First-principles data

Zr4NiIn in No. 124, at 6 GPa | DFT (PBEsol) | reflectance at 589 nm 57.72 % | extinction coefficient at 589 nm 3.361 | refractive index at 193 nm 1.586 | extinction coefficient at 193 nm 2.000
Nb3Au5 in No. 123 | DFT (PBEsol) | reflectance at 589 nm 55.76 % | refractive index at 589 nm 3.707 | extinction coefficient at 589 nm 3.370 | refractive index at 193 nm 1.573 | extinction coefficient at 193 nm 2.211
Zr2AuZn3 in No. 166 | SOGGA11 | reflectance at 589 nm 53.22 % | refractive index at 589 nm 2.519 | extinction coefficient at 589 nm 3.025 | refractive index at 193 nm 1.072 | extinction coefficient at 193 nm 2.291
MoSn2S2Se4 in No. 156 | rev-vdW-DF2 | reflectance at 589 nm 36.36 % | refractive index at 589 nm 3.654 | extinction coefficient at 589 nm 1.144 | refractive index at 193 nm 1.662 | extinction coefficient at 193 nm 2.410
TiPd3 in Pmmn | DFT (PBEsol) | reflectance at 589 nm 57.40 % | refractive index at 589 nm 4.249 | refractive index at 193 nm 0.820 | extinction coefficient at 193 nm 2.013
ordered Nb0.375Ta0.625 in No. 123 | r2SCAN meta-GGA (remark: doubtful) | reflectance at 589 nm 42.81 %
TiCo2NiSi5 in No. 156, +1.6% uniaxial strain along [11-20] | M11-L | reflectance at 589 nm 47.01 % | refractive index at 589 nm 4.128 | extinction coefficient at 589 nm 2.205 | refractive index at 193 nm 1.775 | extinction coefficient at 193 nm 2.668
ordered Ge1.5Si1.5C2 in No. 44, +1.5% shear strain between [010] and [100] | r2SCAN+D3(BJ) | reflectance at 589 nm 18.48 % | refractive index at 589 nm 2.443 | extinction coefficient at 589 nm 0.365 | refractive index at 193 nm 2.916 | extinction coefficient at 193 nm 2.639
Ti3C in No. 63 | r2SCAN meta-GGA | reflectance at 589 nm 49.91 % | refractive index at 589 nm 3.485 | extinction coefficient at 589 nm 2.778 | refractive index at 193 nm 1.405 | extinction coefficient at 193 nm 2.165
Ir8Ni in No. 139, +1% biaxial strain in the (110) plane | r2SCAN meta-GGA | reflectance at 589 nm 75.80 % | refractive index at 589 nm 2.927 | extinction coefficient at 589 nm 5.740 | refractive index at 193 nm 0.902 | extinction coefficient at 193 nm 1.997
GeP2 (germanium diphosphide) in No. 205 | TASK | reflectance at 589 nm 44.04 % | refractive index at 589 nm 3.997 | extinction coefficient at 589 nm 1.898 | refractive index at 193 nm 1.659 | extinction coefficient at 193 nm 3.120
Sr4PbSnS6 in No. 12 | DFT (PBEsol) (remark: doubtful: two programs disagree under PBEsol) | reflectance at 589 nm 34.30 % | refractive index at 589 nm 2.829 | extinction coefficient at 589 nm 1.601